Computed values

We ran hybrid DFT (HSE06) on a Ge dopant on an In site in LaZnIn (P63mc) (site fraction 1/8) (remark: doubtful: it includes the strain energy of another functional's geometry) and found that its substitution energy is -0.16 eV.
We ran DFT (r2SCAN) on the (110) surface of Fr2RbLuF6 (Fm-3m) (d_slab = 13.6 Å) and found that its electron affinity is 1.25 eV.
We ran DFT (r2SCAN) on a vanadium dopant on a Cr site in Ti2CrCN2 (I4mm) (dopant: V, 11.1%) (remark: not the ground state; doubtful) and found that its density of states within about 0.4 eV of the Fermi level is 0.265 states/eV per atom, its spin polarisation near the Fermi level is -16.39 %, its net spin moment of the cell is 17.19 μB and its largest spin moment on one atom is 2.370 μB.
When TaAlN2 (P3m1) is calculated with hybrid DFT (HSE06) (remark: doubtful: it includes the strain energy of another functional's geometry), the formation energy is -0.91 eV/atom.